First-principles data

| Crystal | Symmetry | System | Functional | Remark | Result |
|---|---|---|---|---|---|
| monoclinic PtCoSe4 | P2/m, #10 | -3% uniaxial deformation along [010] | r2SCAN+rVV10 | - | density of states within about 0.2 eV of the Fermi level 0.325 states/eV per atom; energy relative to the unstrained cell 7.379 meV/atom; uniaxial stress, positive in tension -3.882 GPa |
| LaYSc2Au4Ga4 | C2/m | - | DFT-r2SCAN | - | formation energy -0.86 eV/atom |
| Sr2AgAs | Fm-3m | - | BEEF-vdW | - | formation energy -0.76 eV/atom |
| tetragonal In4AuAgSc6 | I4/mmm, #139 | - | DFT-HSE06 | - | theoretical band gap 0.00 eV |
| rhombohedral VSc3O6 | R3, #146 | - | OFR2 | doubtful: it includes the strain energy of another functional's geometry | formation energy -3.31 eV/atom |
| HfMoV4 | F-43m | - | DFT (LDA) | - | density of states within about 0.2 eV of the Fermi level 1.477 states/eV per atom |
| monoclinic HfAg4Te3S | Cm, #8 | - | DFT-r2SCAN | without LO-TO splitting | highest zone-center phonon 352 cm-1 |
| HfSn3SSe7 | P3m1 | +1.2% biaxial strain in the (0001) plane | B3LYP | - | theoretical band gap 1.63 eV |
| Cs2InScS4 | P-3m1 | - | vdW-DF-cx | - | theoretical band gap 1.87 eV |
| Heusler SnNi2Zr | - | constrained to the NbNi2Sn lattice | DFT-r2SCAN | - | magnetic moment 0.00 μB/atom |
| ZnPbP2 | I-42d | - | PBEsol0 | - | theoretical smallest direct gap 1.018 eV |
| orthorhombic ordered Mg0.5Zn0.5S0.25Te0.75 | Pmm2, #25 | - | DFT-PBEsol | - | theoretical band gap 1.07 eV |
| orthorhombic ordered Zn0.25Cd0.25Hg0.5Se0.25Te0.75 | Pmm2, #25 | - | Stillinger-Weber (force field) | - | shear modulus (Hill average) 19.17 GPa; Young's modulus (Hill average) 50.94 GPa; highest zone-centre vibration of the computed cell 290.0 cm⁻¹; energy of mixing from Cd2Hg2SeTe3 and Zn2Hg2SeTe3 in the Pmm2 structure 12.46 meV/atom; Poisson's ratio (Hill average) 0.328; longitudinal speed of sound in a polycrystal 3.270 km/s |
| monoclinic Ga5In2P4As3 | Cm, #8 | - | DFT-r2SCAN | - | electron effective mass 0.08 m_e |
| trigonal PbInScCl6 | P312, #149 | - | DFT (LDA) | doubtful: it relaxed to a cell whose proportions differ from the given one's by over 8%; without LO-TO splitting | highest zone-center phonon 287 cm-1 |
| trigonal Sn4Ge7Pb | P3m1, #156 | - | DFT-PBEsol | - | formation energy 0.13 eV/atom |